{"compound": "aqueous Ge(OH)3-OGe(OH)3 + OH⁻ reaction (Ge–O cleavage, GeO2 cluster model)", "system": "2 further explicit waters, etchant at 1 mol/L, associative path", "method": "ωB97M-V/SMD//B3LYP-D4", "remark": "this method missed its lab check", "gas-phase electronic contribution to ΔG‡ at 25 °C [kJ/mol]": 44.2, "continuum solvation contribution to the Gibbs energy of activation at 25 °C [kJ/mol]": -6.4, "ΔZPE‡ at 25 °C [kJ/mol]": -4.1, "thermal enthalpy correction to ΔG‡ (excluding ZPE) at 25 °C [kJ/mol]": -0.6, "−TΔS contribution to ΔG‡ at 25 °C [kJ/mol]": 0.2}
{"compound": "aqueous-phase oxidation of SiH2(OH)-H at the Si-H bond by the HO2⁻ anion", "system": "3 further explicit waters, etchant at 1 mol/L, multistep oxidation", "method": "ωB97M-V/SMD//B3LYP-D4", "remark": "this method missed its lab check", "gas-phase electronic contribution to ΔG‡ at 25 °C [kJ/mol]": 71.4, "continuum solvation contribution to the Gibbs energy of activation at 25 °C [kJ/mol]": -5.9, "ΔZPE‡ at 25 °C [kJ/mol]": -5.3, "thermal enthalpy correction to ΔG‡ (excluding ZPE) at 25 °C [kJ/mol]": -1.6, "−TΔS contribution to ΔG‡ at 25 °C [kJ/mol]": 4.9}
{"compound": "the aqueous cleavage of the Ge-Si bond of GeH3-SiH3 (a cluster model of SiGe) by F⁻ with NH4⁺", "system": "3 further explicit waters, etchant at 1 mol/L, its parts already together, direct path with no adduct", "method": "ωB97M-V/SMD//B3LYP-D4", "remark": "this method missed its lab check; rough, as its top isn't a saddle; ωB97M-V's barriers for Ge and SiGe are far above those from measured etch rates", "gas-phase electronic contribution to ΔG‡ at 25 °C [kJ/mol]": 145.7, "continuum solvation contribution to the Gibbs energy of activation at 25 °C [kJ/mol]": -27.1, "ΔZPE‡ at 25 °C [kJ/mol]": -0.1, "thermal enthalpy correction to ΔG‡ (excluding ZPE) at 25 °C [kJ/mol]": 2.9, "−TΔS contribution to ΔG‡ at 25 °C [kJ/mol]": 41.9}
{"compound": "aqueous cleavage of the Ge-Ge bond of GeH3-GeH3 (a cluster model of germanium) by NH2O⁻", "system": "3 further explicit waters, etchant at 1 mol/L, direct path with no adduct", "method": "ωB97M-V/SMD//B3LYP-D4", "remark": "this method missed its lab check; ωB97M-V's barriers for Ge and SiGe are far above those from measured etch rates", "gas-phase electronic contribution to ΔG‡ at 25 °C [kJ/mol]": 8.5, "continuum solvation contribution to the Gibbs energy of activation at 25 °C [kJ/mol]": 65.4, "ΔZPE‡ at 25 °C [kJ/mol]": -6.0, "thermal enthalpy correction to ΔG‡ (excluding ZPE) at 25 °C [kJ/mol]": 1.7, "−TΔS contribution to ΔG‡ at 25 °C [kJ/mol]": 44.5}
{"compound": "H3PO4-mediated hydrolytic scission of the Si–O bond in aqueous Si(OH)3-OAl(OH)2(H2O) (a molecular model of aluminum silicate)", "system": "3 further explicit waters, etchant at 1 mol/L, associative path", "method": "ωB97M-V/SMD//B3LYP-D4", "remark": "this method missed its lab check; the metal has fewer neighbors than in many solids, so may react far more easily than its film; the metal may hold too few waters; forms with a further bridge, which can be much lower, were left out", "gas-phase electronic contribution to ΔG‡ at 25 °C [kJ/mol]": 31.1, "continuum solvation contribution to the Gibbs energy of activation at 25 °C [kJ/mol]": 63.1, "ΔZPE‡ at 25 °C [kJ/mol]": -10.4, "thermal enthalpy correction to ΔG‡ (excluding ZPE) at 25 °C [kJ/mol]": -2.2, "−TΔS contribution to ΔG‡ at 25 °C [kJ/mol]": 2.4}
{"compound": "aqueous HO2⁻ oxidizing the Si-Si bond of the silicon model cluster SiH3-SiH3", "system": "4 further explicit waters, etchant at 1 mol/L, multistep oxidation", "method": "ωB97M-V/SMD//B3LYP-D4", "remark": "this method missed its lab check", "gas-phase electronic contribution to ΔG‡ at 25 °C [kJ/mol]": -51.9, "continuum solvation contribution to the Gibbs energy of activation at 25 °C [kJ/mol]": 63.8, "ΔZPE‡ at 25 °C [kJ/mol]": 3.7, "thermal enthalpy correction to ΔG‡ (excluding ZPE) at 25 °C [kJ/mol]": 2.5, "−TΔS contribution to ΔG‡ at 25 °C [kJ/mol]": 41.3}
{"compound": "the aqueous cleavage of the Si-O bond of SiF-O at a corner of the cube Si8O12, whose other corners bear H (a cluster model of SiO2) by water", "system": "3 further explicit waters, in pure water, associative path", "method": "ωB97M-V/SMD//B3LYP-D4", "remark": "this method missed its lab check", "gas-phase electronic contribution to ΔG‡ at 25 °C [kJ/mol]": 72.5, "continuum solvation contribution to the Gibbs energy of activation at 25 °C [kJ/mol]": -41.5, "ΔZPE‡ at 25 °C [kJ/mol]": -7.1, "thermal enthalpy correction to ΔG‡ (excluding ZPE) at 25 °C [kJ/mol]": 3.1, "−TΔS contribution to ΔG‡ at 25 °C [kJ/mol]": 38.2}
{"compound": "oxidation of the Si–Ge bond in the SiGe cluster model SiH2(GeH3)-GeH3 by H2O2 in aqueous solution", "system": "4 further explicit waters, etchant at 1 mol/L, one-step oxidation", "method": "ωB97M-V/SMD//B3LYP-D4", "remark": "this method missed its lab check; ωB97M-V's barriers for Ge and SiGe are far above those from measured etch rates", "gas-phase electronic contribution to ΔG‡ at 25 °C [kJ/mol]": 90.7, "continuum solvation contribution to the Gibbs energy of activation at 25 °C [kJ/mol]": -9.9, "ΔZPE‡ at 25 °C [kJ/mol]": -4.0, "thermal enthalpy correction to ΔG‡ (excluding ZPE) at 25 °C [kJ/mol]": 0.4, "−TΔS contribution to ΔG‡ at 25 °C [kJ/mol]": 51.8}
{"compound": "the aqueous oxidation of the Si-H bond of Si(GeH3)(SiH3)2-H (a cluster model of SiGe) by H2O2", "system": "3 further explicit waters, etchant at 1 mol/L, multistep oxidation", "method": "ωB97M-V/SMD//B3LYP-D4", "remark": "this method missed its lab check", "gas-phase electronic contribution to ΔG‡ at 25 °C [kJ/mol]": 74.4, "continuum solvation contribution to the Gibbs energy of activation at 25 °C [kJ/mol]": 29.0, "ΔZPE‡ at 25 °C [kJ/mol]": -6.4, "thermal enthalpy correction to ΔG‡ (excluding ZPE) at 25 °C [kJ/mol]": 2.6, "−TΔS contribution to ΔG‡ at 25 °C [kJ/mol]": 46.1}
{"compound": "the aqueous cleavage of the Zn-Se bond of Zn(OH)(H2O)2-SeH (a cluster model of ZnSe) by acid hydrolysis with H3O⁺", "system": "3 further explicit waters, etchant at 1 mol/L, hydrolysis", "method": "ωB97M-V/SMD//B3LYP-D4", "remark": "this method missed its lab check; the metal has fewer neighbors than in many solids, so may react far more easily than its film; the metal may hold too few waters; ωB97M-V's barriers on metals are below measured ones", "gas-phase electronic contribution to ΔG‡ at 25 °C [kJ/mol]": 83.7, "continuum solvation contribution to the Gibbs energy of activation at 25 °C [kJ/mol]": -36.5, "ΔZPE‡ at 25 °C [kJ/mol]": -2.9, "thermal enthalpy correction to ΔG‡ (excluding ZPE) at 25 °C [kJ/mol]": -0.4, "−TΔS contribution to ΔG‡ at 25 °C [kJ/mol]": 2.4}
{"compound": "B-O bond-breaking step in the etching of borosilicate glass by aqueous H3PO4 + H3O⁺ (cluster model B(OH)2-OSi(OH)3)", "system": "3 further explicit waters, etchant at 1 mol/L, its parts already together, associative path", "method": "ωB97M-V/SMD//B3LYP-D4", "remark": "this method missed its lab check", "gas-phase electronic contribution to ΔG‡ at 25 °C [kJ/mol]": -53.9, "continuum solvation contribution to the Gibbs energy of activation at 25 °C [kJ/mol]": 34.4, "ΔZPE‡ at 25 °C [kJ/mol]": 18.2, "thermal enthalpy correction to ΔG‡ (excluding ZPE) at 25 °C [kJ/mol]": -4.9}
{"compound": "wet chemical oxidation of the Si-Ge bond in SiGe (cluster model SiH2(GeH3)-GeH3) by HO2⁻ in water", "system": "2 further explicit waters, etchant at 1 mol/L, multistep oxidation", "method": "ωB97M-V/SMD//B3LYP-D4", "remark": "this method missed its lab check; ωB97M-V's barriers for Ge and SiGe are far above those from measured etch rates", "gas-phase electronic contribution to ΔG‡ at 25 °C [kJ/mol]": -101.7, "continuum solvation contribution to the Gibbs energy of activation at 25 °C [kJ/mol]": 97.9, "ΔZPE‡ at 25 °C [kJ/mol]": 5.5, "thermal enthalpy correction to ΔG‡ (excluding ZPE) at 25 °C [kJ/mol]": -0.6, "−TΔS contribution to ΔG‡ at 25 °C [kJ/mol]": 52.8}
{"compound": "aqueous Zr-O scission with HCl as the etching species (Zr(OH)2F-OZr(OH)3 cluster for ZrO2)", "system": "3 further explicit waters, etchant at 1 mol/L, its parts already together, a path on which the metal first binds the new group", "method": "ωB97M-V/SMD//B3LYP-D4", "remark": "this method missed its lab check; the metal has fewer neighbors than in many solids, so may react far more easily than its film; the metal may hold too few waters; ωB97M-V's barriers on metals are below measured ones; forms with a further bridge, which can be much lower, were left out", "gas-phase electronic contribution to ΔG‡ at 25 °C [kJ/mol]": 25.7, "continuum solvation contribution to the Gibbs energy of activation at 25 °C [kJ/mol]": 34.8, "ΔZPE‡ at 25 °C [kJ/mol]": -7.3, "thermal enthalpy correction to ΔG‡ (excluding ZPE) at 25 °C [kJ/mol]": -1.8, "−TΔS contribution to ΔG‡ at 25 °C [kJ/mol]": 3.0}
{"compound": "aqueous cleavage of the Si-Si bond of SiF3-SiH2CH3 (a cluster model of carbon-doped silicon) by F⁻", "system": "3 further explicit waters, etchant at 1 mol/L, associative path", "method": "ωB97M-V/SMD//B3LYP-D4", "remark": "this method missed its lab check", "gas-phase electronic contribution to ΔG‡ at 25 °C [kJ/mol]": 102.8, "continuum solvation contribution to the Gibbs energy of activation at 25 °C [kJ/mol]": 3.9, "ΔZPE‡ at 25 °C [kJ/mol]": -10.9, "thermal enthalpy correction to ΔG‡ (excluding ZPE) at 25 °C [kJ/mol]": -4.4, "−TΔS contribution to ΔG‡ at 25 °C [kJ/mol]": 8.3}
{"compound": "the aqueous cleavage of the Zr-O bond of Zr(OH)3-OZr(OH)3 (a cluster model of ZrO2) by acid hydrolysis with H3O⁺", "system": "6 further explicit waters, etchant at 1 mol/L, hydrolysis", "method": "ωB97M-V/SMD//B3LYP-D4", "remark": "this method missed its lab check; the metal has fewer neighbors than in many solids, so may react far more easily than its film; the metal may hold too few waters; ωB97M-V's barriers on metals are below measured ones; forms with a further bridge, which can be much lower, were left out", "gas-phase electronic contribution to ΔG‡ at 25 °C [kJ/mol]": 105.0, "continuum solvation contribution to the Gibbs energy of activation at 25 °C [kJ/mol]": -43.5, "ΔZPE‡ at 25 °C [kJ/mol]": -0.1, "thermal enthalpy correction to ΔG‡ (excluding ZPE) at 25 °C [kJ/mol]": -1.7, "−TΔS contribution to ΔG‡ at 25 °C [kJ/mol]": 3.4}
{"compound": "aqueous cleavage of the Si-H bond of Si(OH)-H on an edge of a ten-atom cage cut from silicon and capped with H, as on a (100) face (a cluster model of silicon) by HF with H3O⁺", "system": "3 further explicit waters, etchant at 1 mol/L, its parts already together, associative path", "method": "ωB97M-V/SMD//B3LYP-D4", "remark": "this method missed its lab check", "gas-phase electronic contribution to ΔG‡ at 25 °C [kJ/mol]": 22.8, "continuum solvation contribution to the Gibbs energy of activation at 25 °C [kJ/mol]": -4.7, "ΔZPE‡ at 25 °C [kJ/mol]": -0.2, "thermal enthalpy correction to ΔG‡ (excluding ZPE) at 25 °C [kJ/mol]": 2.3, "−TΔS contribution to ΔG‡ at 25 °C [kJ/mol]": 52.7}